DFT results

1. Sn3S2Se4 (space group R3, no. 146), ultrathin sheet, 1 layer: DFT (LDA) (remark: doubtful) valence band maximum below the vacuum level 6.6 eV
2. InGaS2 (space group R3m), sheet, 3 layers: HSE06@PBE (remark: doubtful) CBM depth below vacuum 4.8 eV
3. LaPt2GeSi (space group P4/nmm, no. 129): DFT-PBEsol electronic density of states near the Fermi level (within about 0.2 eV) 0.553 states/eV per atom
4. WSSe (space group P-3m1, no. 164), ultrathin sheet, 4 layers: r²SCAN+D3(BJ) hole conductivity effective mass (directional harmonic mean) 0.680 mₑ
5. rock salt lead monoselenide(110), 8.6 Å film: r²SCAN+SOC valence band maximum below the vacuum level 4.8 eV
6. FeCo5(11-20) (space group P-6m2, no. 187), 4.9 Å film: DFT (r2SCAN) (remark: doubtful: it includes the strain energy of another functional's geometry) specific surface energy 2.4 J/m²
7. Na3Li3Cl4Br2 (space group C2/m): DFT (LDA) formation enthalpy -2.0 eV/atom
8. Sc2AlGaO6 (space group R3): DFT-PBEsol mean atomic volume 10 A^3/atom
9. K2RbCl3(110) (space group I4/mmm, no. 139), 6.3 Å film: DFT-PBEsol average nearest-neighbor distance 3.107 Å, slab thickness d between the centres of the outermost atoms 3.293 Å, shortest interatomic distance 3.070 Å
10. anti-CdI2-type Ti2O (space group P-3m1), V substituting for Ti, 25% V: PBE+U electronic density of states near the Fermi level (within about 0.4 eV) 0.588 states/eV per atom
11. rock salt scandium(III) nitride(001) (space group Fm-3m, no. 225), 6.8 Å film: DFT-PBEsol (remark: doubtful: it includes the strain energy of another functional's geometry) specific surface energy 1.4 J/m²
12. CoFe (space group Cmmm): DFT-PBEsol a 2.779 Å, length of lattice vector b 3.990 Å, lattice constant c 3.945 Å, density 8.714 g/cm³, average nearest-neighbor distance 2.413 Å, shortest interatomic distance 2.413 Å [expt.: CoFe (phase not stated): density = 8.3 g/cm³ (Permendur, nominal 50% Co)]